C [Fd-3m], Au on C's site, charge -2, spin 1/2, about Cs symmetry by DD-PBE0 on HSE06 geometries => integrated spin density summed over all Au sites 0.26 electrons, integrated spin density summed over all C sites 0.74 electrons